We ran DFT-HSE06 on Bi3FeLa2Rh4 in P-4m2 (remark: not the ground state) and found that its density of states within about 0.2 eV of the Fermi level is 0.360 states/eV per atom, its spin polarisation near the Fermi level is -25.73 % and its largest spin moment on one atom is 3.498 μB.

We ran DFT (LDA) on HfPtTe4 in P2/m and found that its density of states within about 0.2 eV of the Fermi level is 0.428 states/eV per atom.

We ran DFT (LDA) on NZr4 in Cmce and found that its density of states within about 0.2 eV of the Fermi level is 0.786 states/eV per atom.

When PPbZr2 in P6_3/mmc (-0.5% biaxial strain in the (10-10) plane) is calculated with DFT-PBEsol (remark: doubtful: the average over energy may be far from the value at the Fermi level itself, and can even change the other way), the density of states within about 0.2 eV of the Fermi level is 0.692 states/eV per atom.

We ran DFT (LDA) on PtRu2Ti in P2_1/m and found that its density of states within about 0.2 eV of the Fermi level is 0.991 states/eV per atom.

We ran r²SCAN+rVV10 on AsC2SeTi4 in P-6m2 and found that its density of states within about 0.2 eV of the Fermi level is 0.406 states/eV per atom.

We ran DFT-PBEsol on Pd2CdIn5 in Amm2 (at 2 GPa) and found that its density of states within about 0.2 eV of the Fermi level is 0.305 states/eV per atom.

When Pt4SnSr in F-43m is calculated with AM05, the density of states within about 0.2 eV of the Fermi level is 0.569 states/eV per atom.

We ran DFT-HSE06 on Ag6InSb in I4/mmm and found that its density of states within about 0.2 eV of the Fermi level is 0.197 states/eV per atom, its shear modulus (Hill average) is 18.53 GPa, its Young's modulus (Hill average) is 51.37 GPa, its elastic constant C11 is 114.4 GPa, its elastic constant C12 is 45.56 GPa and its elastic constant C13 is 63.88 GPa.

We ran DFT-r2SCAN on BaNi2Si in R3m and found that its density of states within about 0.2 eV of the Fermi level is 0.791 states/eV per atom.

When 1T-niobium disulfide (at 1.5 GPa) is calculated with HSE06+D3(BJ), the density of states within about 0.2 eV of the Fermi level is 0.411 states/eV per atom and the mean Fermi velocity is 6.185 10⁵ m/s.

We ran TM on Sc3CoAg2 in P4/mmm (on the lattice of Sc3CoCu2) and found that its density of states within about 0.2 eV of the Fermi level is 0.797 states/eV per atom.

We ran DFT-HSE06 on Ag3InPd3Sb in Imm2 (-2.4% biaxial strain in the (010) plane) and found that its density of states within about 0.2 eV of the Fermi level is 0.297 states/eV per atom, its energy relative to the unstrained cell is 12.02 meV/atom and its mean in-plane stress, positive in tension is -4.841 GPa.

When CoIr6Ru in P4/mmm is calculated with DFT-r2SCAN, the density of states within about 0.2 eV of the Fermi level is 1.086 states/eV per atom.

We ran rMS-RPBEl on Ag3Al4Mg2Pd in P1 (+0.8% uniaxial strain along [100]) and found that its density of states within about 0.2 eV of the Fermi level is 0.278 states/eV per atom.

When Ag2Cu2CrTe4 in C2/m is calculated with DFT-r2SCAN, the density of states within about 0.2 eV of the Fermi level is 0.370 states/eV per atom, the spin polarisation near the Fermi level is 13.84 % and the largest spin moment on one atom is 3.464 μB.